According to HSE, a neutral molybdenum-on-tantalum antisite defect (site 4 of 5) in Ta₇Mo (Pmmm) (32-atom cell, Mo-rich) (remark: doubtful: it includes the strain energy of another functional's geometry) has an energy of formation of -0.25 eV.

At the BEEF-vdW level, a neutral indium vacancy defect (site 1 of 2) in In₂Ga₃P₄Sb (P1) (30-atom cell, from the pure elements) (remark: doubtful: it includes the strain energy of another functional's geometry) shows an energy of formation of 2.88 eV.

According to PET-OMAD-S (machine-learned potential), a neutral selenium vacancy defect (site 2 of 4) in Hf₂TaSe₄Te₂ (P3m1) (36-atom cell, from the pure elements) (remark: doubtful: it includes the strain energy of another functional's geometry) has an energy of formation of 3.68 eV.

At the r²SCAN+D3(BJ)-ATM level, a neutral silver-on-sodium antisite defect in NaAg₂PS₄ (I4̄2m) (32-atom cell, from the pure elements) (remark: doubtful: it includes the strain energy of another functional's geometry) shows an energy of formation of 2.55 eV.

According to r²SCAN+D3(BJ), neutral interstitial sulfur in Tl₂Au₄S₃ (Pmmn) (36-atom cell, from the pure elements) has an energy of formation of 0.80 eV.

According to optB88-vdW, a neutral lanthanum vacancy defect in La₂CuZnSi₂ (P6̄m2) (24-atom cell, from the pure elements) (remark: doubtful: it includes the strain energy of another functional's geometry) has an energy of formation of 4.06 eV.

According to vdW-DF2, a neutral cobalt-on-molybdenum antisite defect (site 1 of 2) in MoRuRhCo (Pm) (32-atom cell, from the pure elements) (remark: doubtful: it includes the strain energy of another functional's geometry) has an energy of formation of 0.63 eV.

At the HSE level, a neutral niobium vacancy defect (next to 4 Nb and 4 Ta) in Ta₃Nb₈ (C2/m) (33-atom cell, Ta-rich) (remark: doubtful: it includes the strain energy of another functional's geometry) shows an energy of formation of 3.09 eV.

According to GGA-PBEsol, a neutral selenium vacancy defect (site 1 of 3) in Sc₅GeSe₅ (P1̄) (33-atom cell, from the pure elements) (remark: doubtful: it relaxed to a cell whose proportions differ from the given one's by over 8%) has an energy of formation of 3.83 eV.

According to GGA-PBEsol, a neutral iron vacancy defect in Ba₃MgFe₂O₉ (P3̄m1) (30-atom cell, from the pure elements) has an energy of formation of 8.96 eV.

According to MS0, a neutral mercury-on-selenium antisite defect (site 4 of 5) in Hg₃Zn₂Se₅ (Cm) (30-atom cell, from the pure elements) (remark: doubtful: it includes the strain energy of another functional's geometry) has an energy of formation of 1.55 eV.

According to HSE, a neutral interstitial boron atom in Ru₂CuAl₃ (P4/nmm) (24-atom cell, from the pure elements) (remark: doubtful: it includes the strain energy of another functional's geometry) has an energy of formation of 3.37 eV.

At the GGA-PBEsol level, a neutral Co vacancy (site 1 of 4) in TaNb3Co8 (P3m1) (36-atom cell, from the pure elements) shows an energy of formation of 2.31 eV.

According to r²SCAN, a neutral tellurium-on-antimony antisite defect (site 3 of 3) in a sheet of ScSbSe₂Te (30-atom cell, from the pure elements) has an energy of formation of 1.34 eV.

According to r²SCAN+rVV10, a neutral hafnium-on-bismuth antisite defect in MgHfNi₂Bi₂ (Fdd2) (24-atom cell, from the pure elements) has an energy of formation of 1.86 eV.

According to r²SCAN+D3(BJ), a neutral titanium vacancy defect (site 1 of 3) in SrTi₂O₅ (C2) (48-atom cell, from the pure elements) (remark: doubtful: it includes the strain energy of another functional's geometry) has an energy of formation of 12.88 eV.